crystal & symmetry & system & theory & result \\
\hline
rhombohedral KNdO2 & R-3m, No. 166 & +1.5% biaxial strain in the (10-10) plane, other dimensions held & PBEsol+SOC & density of states within about 0.2 eV of the Fermi energy 1.173 states/eV per atom; largest on-site spin moment 2.808 Bohr magnetons; highest atom-resolved orbital moment m_L in absolute value 1.961 Bohr magnetons \\
Mn6FeInO2 & Fm-3m & - & LDA (VWN) & density of states within about 0.2 eV of the Fermi energy 0.623 states/eV per atom; spin polarisation in the vicinity of the Fermi level -11.95 %; largest on-site spin moment 2.975 Bohr magnetons \\
tetragonal Ag4Ge3Sr & P4/mmm, No. 123 & on the lattice of SrZn4Ge3 & HSE12s+SOC & density of states within about 0.2 eV of the Fermi energy 0.302 states/eV per atom \\
monoclinic Cu6Ni & C2/m, No. 12 & +1.5% uniaxial strain along [010], other dimensions held & HSE12 & density of states within about 0.2 eV of the Fermi energy 0.240 states/eV per atom; strain energy E_s 1.482 meV atom⁻¹; stress along the uniaxial loading direction (positive for tension) 2.810 GPa \\